Within PET-MAD-S 1.6 (machine-learned potential), the (100) surface of SrAgCu (I-4m2) (6.4 Å film) is found to have a specific surface energy of 0.8 J m-2.
Within PBEsol, a (010)-oriented monoclinic Bi$_{2}$InS$_{4}$Cl surface (C2/m, monoclinic) (3.9-Å-thick slab) is found to have a specific surface energy of 0.3 J m-2.
a (10$\bar{1}$0)-oriented hexagonal ScAuSn surface (P6$_{3}$mc, hexagonal) (15.7-Å-thick slab) was studied in GAM (remark: doubtful: it includes the strain energy of another functional's geometry), where its specific surface energy equals 0.9 J m-2.
Within PBEsol, a (10$\bar{1}$0)-oriented hexagonal Mg$_{2}$Co$_{3}$Ga surface (P6$_{3}$/mmc, hexagonal) (8.4-Å-thick slab) is found to have a specific surface energy of 1.8 J m-2.